double perovskite Sr2FeSbO6 (space group P21/c, No. 14) was studied in r2SCAN+U, where its maximum magnetic moment on an individual atom equals 3.89 μB, its Js equals 0.00 T and its energetic preference for ferromagnetism over the lowest-lying alternative ordering equals -216 meV per magnetic atom.

Within r2SCAN meta-GGA, HfIrPt2 (space group P4/mmm) is found to have a bulk modulus of 268 GPa.

fluorite PaO2 was studied in r2SCAN meta-GGA, where its enthalpy of formation equals -3.83 eV per atom.

Within r2SCAN meta-GGA, Hf1 N1 O2 Y1 (space group P1, No. 1) is found to have a density of 8.09 g/cm3 and an energy of cohesion of 7.30 eV per atom.